DFT results

## Mg5AgAl [C2/c, monoclinic]
DFT-r2SCAN results
real permittivity ε′ at 633 nm: -31
optical dielectric constant (imaginary part, 633 nm): 18

## LaIrPO [P4/nmm, tetragonal]
DFT-r2SCAN results
real permittivity ε′ at 633 nm: 7.9
optical dielectric constant (imaginary part, 633 nm): 4.8

## Pd6SnTe [P4/mmm, tetragonal]
DFT-r2SCAN results
real permittivity ε′ at 633 nm: -6.5
optical dielectric constant (imaginary part, 633 nm): 30

## Ca4AsP2 [I-42d, tetragonal]
DFT-r2SCAN results
real permittivity ε′ at 633 nm: 4.8
optical dielectric constant (imaginary part, 633 nm): 0.33

## La3Ru2Ge4 [C2/m, monoclinic]
DFT-r2SCAN results
real permittivity ε′ at 633 nm: 3.6
optical dielectric constant (imaginary part, 633 nm): 15

## V10Si6B [P-31m, trigonal]
DFT-r2SCAN results
real permittivity ε′ at 633 nm: 2.2
optical dielectric constant (imaginary part, 633 nm): 22

## SrPdAuSn2 [P4/nmm, tetragonal]
DFT-r2SCAN results
real permittivity ε′ at 633 nm: -11
optical dielectric constant (imaginary part, 633 nm): 15

## Ni2RhSe2 [P-1]
DFT-r2SCAN results
real permittivity ε′ at 633 nm: -7.0
optical dielectric constant (imaginary part, 633 nm): 22

## YPt2Si [Pnma, orthorhombic]
DFT-r2SCAN results
real permittivity ε′ at 633 nm: 6.2
optical dielectric constant (imaginary part, 633 nm): 20

## HfMoMn4 [F-43m, cubic]
DFT-r2SCAN results
real permittivity ε′ at 633 nm: 3.1
optical dielectric constant (imaginary part, 633 nm): 27

## Y4ZnN2S [P-6m2, hexagonal]
DFT-r2SCAN results
real permittivity ε′ at 633 nm: 0.56
optical dielectric constant (imaginary part, 633 nm): 6.2

## B2 LuZn [Pm-3m]
DFT-r2SCAN results
real permittivity ε′ at 633 nm: 0.90
optical dielectric constant (imaginary part, 633 nm): 19

## HfVB3 [Cmcm, orthorhombic]
DFT-r2SCAN results
real permittivity ε′ at 633 nm: 2.4
optical dielectric constant (imaginary part, 633 nm): 21

## VCr2Ir3 [Cmmm, orthorhombic]
DFT-r2SCAN results
real permittivity ε′ at 633 nm: 5.9
optical dielectric constant (imaginary part, 633 nm): 43

## SrMg4Si2 [P4_2/mnm, tetragonal]
DFT-r2SCAN results
real permittivity ε′ at 633 nm: 4.4
optical dielectric constant (imaginary part, 633 nm): 25

## Ag2SbAsTe4 [P2/m, monoclinic]
r2SCAN+rVV10 results
real permittivity ε′ at 633 nm: -9.6
optical dielectric constant (imaginary part, 633 nm): 75

## Sr3Au4Sb4 [Immm, orthorhombic]
r2SCAN+rVV10 results
real permittivity ε′ at 633 nm: 5.7
optical dielectric constant (imaginary part, 633 nm): 16

## Rh5Ir4Cu [P4/mmm, tetragonal]
DFT-r2SCAN results
real permittivity ε′ at 633 nm: -30
optical dielectric constant (imaginary part, 633 nm): 38

## ZrPt6In [P4/mmm]
DFT-r2SCAN results
real permittivity ε′ at 633 nm: 4.2
optical dielectric constant (imaginary part, 633 nm): 33

## ordered Ba0.5Ca0.5Rh2 [F-43m, cubic]
DFT-r2SCAN results
real permittivity ε′ at 633 nm: -14
optical dielectric constant (imaginary part, 633 nm): 19

## SrScIn2 [P4/mmm, tetragonal]
DFT-r2SCAN results
real permittivity ε′ at 633 nm: -3.0
optical dielectric constant (imaginary part, 633 nm): 23

## Sc5Ni2 [Ibam, orthorhombic]
DFT-r2SCAN results
real permittivity ε′ at 633 nm: 1.8
optical dielectric constant (imaginary part, 633 nm): 18

## IrAg2Zn8 [Immm, orthorhombic]
DFT-r2SCAN results
real permittivity ε′ at 633 nm: -5.6
optical dielectric constant (imaginary part, 633 nm): 18

## YbTa2B6 [P6/mmm, hexagonal]
DFT-r2SCAN results
real permittivity ε′ at 633 nm: 0.82
optical dielectric constant (imaginary part, 633 nm): 20

## Ti3Pd4Zn2 [C2/m, monoclinic]
DFT-r2SCAN results
real permittivity ε′ at 633 nm: 2.9
optical dielectric constant (imaginary part, 633 nm): 23

## PdAu3In2 [C2/m, monoclinic]
DFT-r2SCAN results
real permittivity ε′ at 633 nm: -16
optical dielectric constant (imaginary part, 633 nm): 14

## La2ScPt4Si3 [P-4m2, tetragonal]
DFT-r2SCAN results
real permittivity ε′ at 633 nm: 2.0
optical dielectric constant (imaginary part, 633 nm): 11

## DyCu4Au [F-43m, cubic]
DFT-r2SCAN results
real permittivity ε′ at 633 nm: 5.1
optical dielectric constant (imaginary part, 633 nm): 12

## Ti3CrCo2 [Cmmm, orthorhombic]
DFT-r2SCAN results
real permittivity ε′ at 633 nm: 7.2
optical dielectric constant (imaginary part, 633 nm): 24

## Hf6SnSb2 [P-62m, hexagonal]
DFT-r2SCAN results
real permittivity ε′ at 633 nm: -5.2
optical dielectric constant (imaginary part, 633 nm): 28

## Co2CuSi2 [P4/mbm]
DFT-r2SCAN results
real permittivity ε′ at 633 nm: 5.9
optical dielectric constant (imaginary part, 633 nm): 17

## BaPt2Si2 [Fddd, orthorhombic]
DFT-r2SCAN results
real permittivity ε′ at 633 nm: -5.2
optical dielectric constant (imaginary part, 633 nm): 12